{"compound": "fluorinated ZnO(101̄0) in the wurtzite structure, 11.9×10¹⁴ F/cm²", "system": "ligand transfer F* + AlCl(CH3)2 → CH3* + AlFCl(CH3), which hands CH3 to a top Zn atom (originally bonded to 4 F and 1 O), in-plane supercell area: 1.34 nm2", "method": "r2SCAN+rVV10", "remark": "the surface is metastable, as it has a lower form", "C-Zn separation at the saddle point (bond formed in the reaction) [angstrom]": 1.96, "Al-F separation at the saddle point (bond formed in the reaction) [angstrom]": 1.71, "Al-C separation at the saddle point (bond broken in the reaction) [angstrom]": 2.72, "F-Zn distance at the transition state, a bond that the reaction breaks, shorter of two [angstrom]": 1.94, "F-Zn distance at the transition state, a bond that the reaction breaks, longer of two [angstrom]": 3.37, "lower bound on the magnitude of the transition-state imaginary frequency [cm^-1]": 99}